Crystal, Space group, Case, Functional, Remark, top zone-centre optical mode [1/cm]
RuMoN₂, "P3̄m1, No. 164", -, GGA-PBEsol, without LO-TO splitting, 546
Mg₄Se₃Te, "P3m1, No. 156", uniaxial [11̄00] strain of +0.8%, GGA-PBEsol, without LO-TO splitting, 315
In₂B₃PSb₄, "R3m, No. 160", -, PET-OMat-S (machine-learned potential), without LO-TO splitting, 705
bismuth oxyselenide, "I4/mmm, No. 139", uniaxial [001] strain of -1.5%, PET-OMat-S (machine-learned potential), without LO-TO splitting, 412
Fe₃Au, "Pm3̄m, No. 221", -, GGA-PBEsol, without LO-TO splitting, 271
CdZnS2, P3m1, -, SevenNet-l3i5 (machine-learned potential), without LO-TO splitting, 306
AuCu₃Sn₄, "C2, No. 5", -, PET-MAD-S 1.6 (machine-learned potential), without LO-TO splitting, 231
vanadium disulfide, -, sheet, PET-OMat-S (machine-learned potential), without LO-TO splitting, 429